When the C–H complex (C_Si–H_i) in 4H-silicon carbide (4H structure, net charge -1, Cs-symmetric geometry) is calculated with r2SCAN, the carbon–hydrogen bond distance in the defect center is 1.101 angstrom and the net μ_spin is 0 μ_B. We ran transition-state theory on r2SCAN+rVV10 on the reaction Mo(CO)6 → MoC6O6(NH2)* (in which the surface's Si-N bond parts, with what it took from the surface in brackets) at a full inhibitor layer of trichloro(propyl)silane (bound by Si(nPr)Cl3 + H* → SiC3H7Cl2* + HCl; 2.6 per nm²) on amorphous Si3N4 with 4.3 NH2 and 4.3 NH per nm² (1.16 nm² cell, gas at 10 Pa) (remark: not checked against measurements; a higher saddle may lie on the way; an unconfirmed saddle; its edge-sharing tetrahedra may be unusually reactive; one patch of a glass that a learned potential made; the product can fall back, so it assumes a further step that takes 1 s; the slab has a lower form; with estimated vibrations) and found that its lg(r_net / s⁻¹) per site, competing pathways excluded, T = 150 °C is -32.7, its lg(r_net / s⁻¹) per site, competing pathways excluded, T = 250 °C is -26.6 and its lg(r_net / s⁻¹) per site, competing pathways excluded, T = 350 °C is -23.9.